{"formula": "MoCl5 adsorbed on Mo(110) with a precoverage of 7.1 CH3 nm⁻²", "case": "1.12 nm² surface supercell", "xc": "rev-vdW-DF2", "remark": "the layer rearranges into a higher form than its reference, and a lower one may exist", "shortest Mo_ads–Mo_surf distance [Å]": 2.54, "closest Cl(ads)–Mo(surf) contact [Å]": 2.53, "longest molybdenum-chlorine bond length in the adsorbate [Å]": 2.46}
{"formula": "Mo(HN(CH3)2)(N(CH3)2)3(NH2) adsorbed on Mo/N-terminated β-Mo2N(001)", "xc": "rev-vdW-DF2", "shortest Mo_ads–Mo_surf distance [Å]": 2.76, "closest N(ads)–Mo(surf) contact [Å]": 2.14, "longest molybdenum-nitrogen bond length in the adsorbate [Å]": 2.42, "longest carbon-nitrogen bond length in the adsorbate [Å]": 1.48}